DFT results

## Ru at the Σ13 (510)[001] symmetric tilt grain boundary in fcc Cu, substituting for Cu, 3.07 solute atoms per nm²
LDA + Landauer transport results
remark: the same calculation in r2SCAN missed its lab check on pure metals' clean boundaries; what a magnetic solute adds depends strongly on the functional; the functionals differ on the solute's moment; may not be converged; its magnetic state is unsure
specific resistance, ↑ spin channel only: 0.872 fΩ m²
RA_↓: 0.872 fΩ m²